First-principles data

crystal	space group	case	functional	remark	result
ordered ZnS$_{0.5}$Se$_{0.5}$	P3m1, trigonal	+1% equibiaxial strain in (0001)	PET-OMat-S (machine-learned potential)	-	mean atomic volume 22 Å^3/atom
Na$_{2}$VMoO$_{4}$	C2/m, monoclinic	+3% (010) biaxial strain, out-of-plane dimension fixed	DFT-PBEsol	doubtful	electronic density of states near the Fermi level (within about 0.2 eV) 0.392 states/eV per atom; degree of spin polarisation around E$_{F}$ 1.17 %; highest spin moment of any atom 1.477 μ_B; strain energy 16.18 meV/atom; mean biaxial stress (tension positive) 8.253 GPa